Calculated properties

Q: What does r²SCAN give for Ca2Au3GaAl4 (P-4m2)?
A: The R(450 nm) is 54 %, the R(550 nm) is 65 %, the R(633 nm) is 68 % and the R(650 nm) is 67 %.

Task: estimate the r²SCAN result for tetragonal FeNiPt₂ (No. 139).
Answer: N(EF) with SOC 0.85 per eV per atom and cohesive energy Ec including the spin-orbit interaction 5.14 eV atom⁻¹

Q: What does r²SCAN give for orthorhombic VNiPd₂As₂ (No. 26)?
A: The formation enthalpy is -0.4 eV atom⁻¹.

Task: estimate the r2SCAN+rVV10 shifted to the HSE06 gap result for Rb2AsHCl6 (Cm).
Answer: index of refraction for 589 nm light polarized perpendicular to the bc-plane 1.84, b-axis refractive index at 589 nm 1.94 and c-axis refractive index at 589 nm 1.95

Q: What does r²SCAN give for orthorhombic RbRuOsO₆ (No. 74)?
A: The Os–O nearest-neighbor distance is 1.87 Å, the Ru–O nearest-neighbor distance is 1.89 Å and the Rb–O nearest-neighbor distance is 3.11 Å.

Task: estimate the r²SCAN result for orthorhombic Fe₂RhPt (No. 65).
Answer: resistivity × MFP, worst axis 19.0 ×10⁻¹⁶ Ω m²

Q: What does r²SCAN give for rhombohedral NaH₃F₄ (No. 167)?
A: The electric field gradient (EFG) Vzz at sodium nuclei is 0.66 ×10²¹ V/m², the Na quadrupolar asymmetry parameter ηQ is 0.00, the unsigned quadrupole coupling constant (QCC) of Na is 1.65 MHz, the highest nuclear quadrupole resonance frequency of sodium is 0.827 MHz, the electric field gradient (EFG) Vzz at hydrogen nuclei is 2.12 ×10²¹ V/m² and the H quadrupolar asymmetry parameter ηQ is 0.05.

Task: estimate the r²SCAN result for tetragonal AgCuHgGeS₄ (No. 82).
Answer: valence-band separation Ev1 − Ev2 0.00 eV